Computed values

Re₃ON in No. 164 by r²SCAN => density 16.50 g/cm³, energy above competing phases 55 meV/atom, cohesive energy 6.56 eV/atom, states at Fermi level 0.31 per eV per atom
Zn₂CsSiAs₃ in No. 131 by r²SCAN => density 5.01 g/cm³, energy above competing phases 41 meV/atom, cohesive energy 2.78 eV/atom, states at Fermi level 0.17 per eV per atom
astatine monobromide in No. 36 by r2SCAN+D4 => density 5.56 g/cm³
AlAgSi₂As₂P₂ in No. 81 by r²SCAN => density 4.01 g/cm³, energy above competing phases 34 meV/atom, cohesive energy 3.78 eV/atom
ZnPd3O7 in R-3 by r²SCAN => density 6.42 g/cm³, energy above competing phases 37 meV/atom, cohesive energy 3.73 eV/atom
Nb₃Zr₃O₃N₇ in No. 8 by SCAN => density 5.37 g/cm³
SnPt₂O₆ in No. 162 by r²SCAN => density 9.97 g/cm³, energy above competing phases 81 meV/atom, cohesive energy 4.48 eV/atom
ZnSc₃C in No. 221 by r²SCAN => density 3.89 g/cm³, energy above competing phases 9 meV/atom, cohesive energy 4.75 eV/atom, states at Fermi level 0.59 per eV per atom
Sn₄Ag₈La in No. 140 by r²SCAN => density 8.72 g/cm³, energy above competing phases 52 meV/atom, cohesive energy 3.20 eV/atom, states at Fermi level 0.29 per eV per atom
Bi₃In₄Sb in No. 99 by r2SCAN+rVV10 => density 8.32 g/cm³, energy above competing phases 55 meV/atom, cohesive energy 2.65 eV/atom, states at Fermi level 0.254 per eV per atom
Ti₆B₂C₃O₂ in No. 166 by r²SCAN => density 4.97 g/cm³, energy above competing phases 8 meV/atom, cohesive energy 6.92 eV/atom, states at Fermi level 0.25 per eV per atom
ordered MoGa₀.₇₅Al₄.₂₅ in No. 155 by r²SCAN => density 4.79 g/cm³, energy above competing phases 20 meV/atom, cohesive energy 4.07 eV/atom, states at Fermi level 0.23 per eV per atom
palladium diselenide in No. 15 by r²SCAN => density 6.96 g/cm³, energy above competing phases -36 meV/atom, cohesive energy 3.37 eV/atom; vs experiment: PdSe2 (distorted pyrite-type orthorhombic, Pbca): density = 6.77 g/cm³
Sn₂HgMgP₄ in No. 82 by r2SCAN+rVV10 => density 4.88 g/cm³, energy above competing phases 43 meV/atom, cohesive energy 3.16 eV/atom
LaGe₃Sb₃Se₉S₃ in No. 161 by r²SCAN => density 5.07 g/cm³, energy above competing phases 52 meV/atom, cohesive energy 3.45 eV/atom
Ag₄Mg₂Ba in No. 139 by r²SCAN => density 6.53 g/cm³, energy above competing phases 38 meV/atom, cohesive energy 2.63 eV/atom, states at Fermi level 0.32 per eV per atom
ZnCN2 in I-4m2 by r2SCAN+rVV10 => density 3.42 g/cm³, energy above competing phases 5 meV/atom, cohesive energy 4.91 eV/atom
hafnium selenite in No. 147 by r2SCAN+rVV10 => density 5.34 g/cm³, energy above competing phases 29 meV/atom, cohesive energy 5.06 eV/atom
ordered ScGa₀.₅Al₀.₅ in No. 38 by r²SCAN => density 3.92 g/cm³, energy above competing phases 51 meV/atom, cohesive energy 4.17 eV/atom, states at Fermi level 0.62 per eV per atom
tetraphosphorus hexasulfide in No. 14 by r2SCAN+rVV10 => density 2.24 g/cm³, energy above competing phases 10 meV/atom, cohesive energy 3.47 eV/atom
PtGeO4 in P2/m by r²SCAN => density 9.08 g/cm³, energy above competing phases 41 meV/atom, cohesive energy 4.67 eV/atom
Hg3FeO6 in P-1 by r²SCAN => density 8.40 g/cm³, energy above competing phases 72 meV/atom, cohesive energy 2.91 eV/atom
ScYSe₂ in No. 166 by r²SCAN => density 5.48 g/cm³, energy above competing phases 24 meV/atom, states at Fermi level 0.55 per eV per atom
Pd₄Mg₄Li₂GeSb₃ in No. 35 by r2SCAN+rVV10 => density 6.45 g/cm³, energy above competing phases 38 meV/atom, cohesive energy 3.53 eV/atom, states at Fermi level 0.25 per eV per atom
CrNdOS₂ in No. 12 by r²SCAN => density 5.44 g/cm³, energy above competing phases -19 meV/atom
antimony thiophosphate in No. 5 by r2SCAN+rVV10 => density 3.22 g/cm³, energy above competing phases 67 meV/atom, cohesive energy 3.36 eV/atom
I-copper tungsten selenide by r²SCAN => density 5.99 g/cm³, energy above competing phases -24 meV/atom, cohesive energy 4.10 eV/atom
AgRhSm₂ in No. 225 by r²SCAN => density 9.29 g/cm³, energy above competing phases 39 meV/atom, states at Fermi level 0.63 per eV per atom
Bi₄Ba₅ in No. 64, NSP calculation by r2SCAN+rVV10 => density 6.59 g/cm³, cohesive energy 3.56 eV/atom
Li3Mo2Ir6Ga in Immm by rev-vdW-DF2 => density 14.67 g/cm³, energy above competing phases 84 meV/atom, states at Fermi level 0.197 per eV per atom
M-Nb2O5 in I4/mmm by r²SCAN => density 4.44 g/cm³, energy above competing phases 16 meV/atom, cohesive energy 6.74 eV/atom; vs experiment: density = 4.4 g/cm³ (M, X-ray density); Nb2O5 (phase not stated): cohesive energy = 6.85 eV per atom (atomization enthalpy at 298 K, from measured heats, thermochemical cycle)
BaRu2B2 in I4/mmm by r²SCAN => density 6.63 g/cm³, cohesive energy 5.77 eV/atom, states at Fermi level 0.478 per eV per atom